When Fe2YLaCSi2 in Cm is calculated with HISS, the V/N is 16.1 Å3/atom.
When neutral interstitial copper (Cu_i) in cadmium tin zinc oxide (Cd2Sn3ZnO6) in Cm (24-atom cell, μi = μi(pure element)) is calculated with DFT (LDA) (remark: doubtful: it includes the strain energy of another functional's geometry), the defect formation enthalpy ΔHf is 1.31 eV.